DFT results

gaseous SF3Br (name: bromotrifluorosulfur) was studied in ωB97M-V//ωB97X-D3(BJ) (remark: not checked against measurements; spin-contaminated), where its anion vertical detachment energy equals 3.77 eV.
gaseous BMe2(OAc) (name: (acetato)dimethylborane) was studied in B2GP-PLYP-D3(BJ)//ωB97X-D3(BJ) (remark: not checked against measurements; the ion is at best metastable), where its anion vertical detachment energy equals 0.95 eV.
Within r²SCAN-D4//ωB97X-D3(BJ), gaseous Ir(C5Me5)(CO)2 (name: dicarbonyl(pentamethylcyclopentadienyl)iridium) (remark: not checked against measurements; the ion is at best metastable) is found to have an anion vertical detachment energy of 1.05 eV.
gaseous Mo(PMe3) (name: (trimethylphosphine)molybdenum) was studied in ωB97M-V//ωB97X-D3(BJ) (remark: not checked against measurements), where its anion vertical detachment energy equals 0.22 eV.
gaseous TaBr (name: tantalum monobromide) was studied in CCSD(T)//ωB97X-D3(BJ) (remark: not checked against measurements), where its anion vertical detachment energy equals 1.47 eV.
gaseous ReI (name: rhenium monoiodide) was studied in ωB97M-V//ωB97X-D3(BJ) (remark: not checked against measurements; probably a little low, as the bonds to iodine come out too short), where its anion vertical detachment energy equals 2.13 eV.
Within ωB97M-V//ωB97X-D3(BJ), gaseous BCl2(OSiMe3) (name: dichloro(trimethylsiloxy)borane) (remark: not checked against measurements; the ion is at best metastable) is found to have an anion vertical detachment energy of 1.41 eV.
gaseous LaCp2 (name: bis(cyclopentadienyl)lanthanum) was studied in PBE0-D3(BJ)//ωB97X-D3(BJ) (remark: not checked against measurements; a ground state's spin is unsure; not a one-electron transition, so may not be a spectrum's first strong band), where its anion vertical detachment energy equals 0.46 eV.